Simulation summary

We ran r2SCAN+rVV10 on NaAgAu2Br6 (P1) and found that its mean Bader basin volume (Na) is 10.3 Å³, its mean Bader basin volume (Ag) is 20.5 Å³, its mean Bader basin volume (Au) is 23.4 Å³ and its mean Bader basin volume (Br) is 34.8 Å³.
We ran DFT-r2SCAN on 1212-type TlBa$_2$YCu$_2$O$_7$ and found that its bulk over shear modulus is 1.94, its longitudinal sound speed is 5.18 km/s, its transverse sound speed is 2.86 km/s, its mean sound speed is 3.19 km/s, its Debye temperature is 392 K and its minimum lattice thermal conductivity is 1.0 W/(m K).
We ran r2SCAN shifted to the HSE06 gap on Gd5AgS8 (I-4) and found that its refractive index at 589 nm (across c) is 2.93 and its refractive index at 589 nm (along c) is 2.90.
We ran r2SCAN+U on Mn$_4$FeO$_8$ (C2/m) and found that its electrons per atom (filled shells, Mn 3d) is 4.9, its band centre from the valence band top (filled shells, Mn 3d) is -4.73 eV, its electrons per atom (filled shells, Fe 3d) is 5.7, its band centre from the valence band top (filled shells, Fe 3d) is -6.90 eV, its electrons per atom (filled shells, O 2p) is 5.0 and its band centre from the valence band top (filled shells, O 2p) is -4.43 eV.
When RuPt8 (I4/mmm) is calculated with DFT-r2SCAN, the volume is 15.3 Å³ per atom.
When V3RuRh6 (P21/m) is calculated with DFT-r2SCAN, the resistivity times mean free path along worst axis is 21.1 ×10⁻¹⁶ Ω m² and the spin polarisation of current is 11 %.
We ran DFT-r2SCAN on Ag$_2$Zn$_4$Ga (C2/m) and found that its volume is 16.0 Å³ per atom.
We ran DFT-r2SCAN on Y$_2$Pd$_2$Si (C2/c) and found that its plasma frequency is 2.00 eV, its rms Fermi velocity is 2.85 ×10⁵ m/s, its resistivity times mean free path is 37.1 ×10⁻¹⁶ Ω m², its lowest plasma frequency is 1.91 eV, its highest plasma frequency is 2.15 eV and its resistivity times mean free path along best axis is 33.6 ×10⁻¹⁶ Ω m².
We ran DFT-r2SCAN on ScHfAl$_2$ (Cmmm) and found that its volume is 18.9 Å³ per atom.
When Ti4O7 (C2/m) is calculated with r2SCAN+U, the distance to the next valence band of its spin is 2.83 eV.
We ran DFT-r2SCAN on Ba$_{15}$SrCa$_4$ (P4/mmm) and found that its mean Bader basin volume (Ba) is 55.7 Å³, its mean Bader basin volume (Sr) is 73.8 Å³ and its mean Bader basin volume (Ca) is 75.7 Å³.
When Pd$_3$Zn$_4$ (Immm) is calculated with DFT-r2SCAN, the states at the Fermi level is 0.23 per eV per atom.